According to HSE06 on r2SCAN geometries, a Ga atom (bonded to 4 O; 3.49 Å from the defect) at interstitial H (charge -1; as H on metal; nearest metals Zn at 1.7 Å, In at 1.8 Å, Zn at 2.9 Å, Ga at 3.2 Å and In at 3.4 Å) in InGaZnO4 (amorphous, quench rate = 270 K/ps) (remark: such values missed their lab check; a learned potential made the glass; usually not the lowest form at this charge; includes a lasting rearrangement of the glass; the sign means little, as η is near 1) has a ⁷¹Ga quadrupolar coupling constant C_Q of 10.9 MHz.